Q: What does r²SCAN give for MgTiIrAl (F-43m) (remark: signs depend on the cell's orientation)?
A: The piezoelectric strain constant d14 is -2.1 pC/N.

Task: estimate the r²SCAN+rVV10 and r²SCAN result for ordered In0.25Al0.75Sb (P-43m, No. 215) (remark: signs depend on the cell's orientation).
Answer: piezoelectric strain constant d14 -2.1 pC/N